Computed values

With DFT (r2SCAN), we obtain for orthorhombic NbW [Cmme, orthorhombic] a lowest plasma frequency of any direction of 6.15 eV, a highest plasma frequency of any direction of 7.93 eV, a root-mean-square Fermi velocity of 7.45 10⁵ m/s, a resistivity times mean free path of 7.7 10⁻¹⁶ Ω m², a resistivity times mean free path, along the best axis of 6.1 10⁻¹⁶ Ω m² and a resistivity times mean free path, along the worst axis of 11.1 10⁻¹⁶ Ω m².
With DFT-PBEsol, we obtain for tetragonal KAgI₂ [I4/mcm, tetragonal] a net magnetic moment of 0.00 μB per atom.
Calculations on CsTh2S3 [P-3m1] with DFT (r2SCAN) yield a volume of 28.1 Å³ per atom.
Calculations on monoclinic Zr₃I₂Br₄ [Cm, monoclinic] (temperature: 300, doping: 20) with a relaxation time of 10 fs in r2SCAN with spin-orbit coupling yield a peak power factor with electrons at 300 K for 10 fs of 17.4 μW/(cm K²) and a peak power factor with holes at 300 K for 10 fs of 9.6 μW/(cm K²).